Computed values

According to r²SCAN, MgMoO4·H2O (No. 2) has a formation energy from the elements of -2.02 eV/atom.